Computed values

| Compound | Case | Theory | Remark | Initial-state contribution to the O 1s binding energy shift from the average over O atoms in the defect-free film [eV] | O 1s binding energy shift in the initial-state approximation, relative to the same atom without the defect [eV] |
|---|---|---|---|---|---|
| melt-quenched amorphous InGaZnO<sub>4</sub> (quench rate 3 K/ps) | O atom (bonded to 2 Ga and 1 Zn; 3.70 Å from the defect) at interstitial H (charge -1; as a hydroxyl; nearest metals Ga at 2.2 Å, In at 2.5 Å, Zn at 2.6 Å, Ga at 2.7 Å and Ga at 2.8 Å) | DFT-r2SCAN | not checked against measurements; a learned potential made the glass; it may ionize in a larger cell; metals trap two of the electrons, and in HSE06 such forms are almost never as stable as charge +1; includes a lasting rearrangement of the glass; without the cell's charged background, about 0.2 eV higher per unit of positive charge; with the core hole its sign may differ | 0.07 | 0.04 |